DFT results

At the PBE, with faces that PET-OMat relaxed and DFT didn't level, B$_4$CaTa in P6/mmm, no. 191 shows a formation energy ΔE$_f$ of a 5 nm nanocrystal, based on slabs optimized with a machine-learning force field alone of -0.398 eV/atom. At the r2SCAN, with faces that PET-OMat relaxed and DFT didn't level, GdTaO4 in P2/c shows a formation energy ΔE$_f$ of a 5 nm nanocrystal, based on slabs optimized with a machine-learning force field alone of -3.427 eV/atom. At the r2SCAN, with faces that PET-OMat relaxed and DFT didn't level, CsCl-type LiMg (face: (1 0 0)) shows a formation energy ΔE$_f$ of a 5 nm nanocrystal, based on slabs optimized with a machine-learning force field alone of 0.045 eV/atom. According to r2SCAN, with faces that PET-OMat relaxed and DFT didn't, N$_2$TeZr$_2$ in P-3m1, no. 164 has a formation energy ΔE$_f$ of a 5 nm nanocrystal, based on slabs optimized with a machine-learning force field alone of -1.559 eV/atom. At the r2SCAN, with faces that PET-OMat relaxed and DFT didn't level, lithium hexafluoroantimonate(V) in R-3, no. 148 shows a formation energy ΔE$_f$ of a 5 nm nanocrystal, based on slabs optimized with a machine-learning force field alone of -2.729 eV/atom. At the r2SCAN, with faces that PET-OMat relaxed and DFT didn't level, F$_4$LiRh in P2$_1$/c, no. 14 shows a formation energy ΔE$_f$ of a 5 nm nanocrystal, based on slabs optimized with a machine-learning force field alone of -2.218 eV/atom. At the r2SCAN, with faces that PET-OMat relaxed and DFT didn't level, SrLa2S3F2 in P4/nmm shows a formation energy ΔE$_f$ of a 5 nm nanocrystal, based on slabs optimized with a machine-learning force field alone of -3.084 eV/atom. According to r2SCAN, with faces that PET-OMat relaxed and DFT didn't, zinc hexafluorogermanate in R-3, no. 148 has a formation energy ΔE$_f$ of a 5 nm nanocrystal, based on slabs optimized with a machine-learning force field alone of -2.620 eV/atom. According to r2SCAN, with faces that PET-OMat relaxed and DFT didn't, magnesium thioaluminate in I-4, no. 82 has a formation energy ΔE$_f$ of a 5 nm nanocrystal, based on slabs optimized with a machine-learning force field alone of -1.291 eV/atom. According to r2SCAN, with faces that PET-OMat relaxed and DFT didn't, AsLaS in Pnma, no. 62 has a formation energy ΔE$_f$ of a 5 nm nanocrystal, based on slabs optimized with a machine-learning force field alone of -1.789 eV/atom. According to r2SCAN, with faces that PET-OMat relaxed and DFT didn't, B$_4$MgTa in P6/mmm, no. 191 has a formation energy ΔE$_f$ of a 5 nm nanocrystal, based on slabs optimized with a machine-learning force field alone of -0.346 eV/atom. At the r2SCAN+rVV10, with faces that PET-OMat relaxed and DFT didn't level, β-LiPb in Pm-3m (face: (1 0 0)) shows a formation energy ΔE$_f$ of a 5 nm nanocrystal, based on slabs optimized with a machine-learning force field alone of -0.238 eV/atom. At the r2SCAN+rVV10, with faces that PET-OMat relaxed and DFT didn't level, LiO$_2$Rh in P-3m1, no. 164 (face: (0 0 1)) shows a formation energy ΔE$_f$ of a 5 nm nanocrystal, based on slabs optimized with a machine-learning force field alone of -1.313 eV/atom. According to r2SCAN, with faces that PET-OMat relaxed and DFT didn't, gadolinium oxychloride in P-6m2, no. 187 (face: (0 0 1)) has a formation energy ΔE$_f$ of a 5 nm nanocrystal, based on slabs optimized with a machine-learning force field alone of -3.098 eV/atom. At the r2SCAN, with faces that PET-OMat relaxed and DFT didn't level, rocksalt thorium monosulfide shows a formation energy ΔE$_f$ of a 5 nm nanocrystal, based on slabs optimized with a machine-learning force field alone of -1.880 eV/atom. According to r2SCAN, with faces that PET-OMat relaxed and DFT didn't, ZnSnF6 in R-3 has a formation energy ΔE$_f$ of a 5 nm nanocrystal, based on slabs optimized with a machine-learning force field alone of -2.651 eV/atom.